DFT (r2SCAN) run on B2 CaCd in Pm-3m finished: net magnetic moment = 0.0 μB/atom
DFT (r2SCAN) run on cubic NaClO3 finished: net magnetic moment = 0.0 μB/atom
r2SCAN+rVV10 run on AgAs3 in R-3m, no. 166 finished: net magnetic moment = 0.0 μB/atom
r2SCAN+rVV10 run on Ca2TeSe in R3m, no. 160 finished: net magnetic moment = 0.0 μB/atom